- amorphous phase of HfO$_{2}$, reaction Hf-O + H2O → Hf-OH + H-O of one molecule with one Hf-O bond, single representative site, r(Hf–O) = 2.2 Å, 6 O on the attacked Hf, 4 Hf on the leaving O, angles to the bond 99°/102°/105°: r2SCAN on r2SCAN+rVV10 geometries (remark: not checked against measurements; a learned potential made the glass; other bonds change too; the search is unsure in glasses with a metal) energy of the molecule beside the bond before it reacts (relative to the free gas and the empty glass) -1.03 eV
- a-InZnO (In:Zn = 1:1), O atom (bonded to 2 In and 2 Zn; 3.60 Å from the defect) at interstitial H (charge +1; as a hydroxyl; nearest metals In at 2.5 Å, In at 2.7 Å, In at 2.7 Å, Zn at 2.8 Å and Zn at 2.9 Å): DFT (r2SCAN) (remark: not checked against measurements; a learned potential made the glass; includes a lasting rearrangement of the glass; without the cell's charged background, about 0.2 eV higher per unit of positive charge; with the core hole its sign may differ) initial-state O 1s binding-energy shift (relative to its element's mean in the defect-free film) -0.46 eV, initial-state O 1s binding-energy shift (relative to the same atom without the defect) -0.01 eV